ordered GaTe$_{0.5}$Se$_{0.5}$ (P3m1) by LDA => G$_{VRH}$ 19.38 GPa, E$_{VRH}$ 48.04 GPa, elastic stiffness c11 88.71 GPa, elastic stiffness c12 25.33 GPa, elastic stiffness c13 13.57 GPa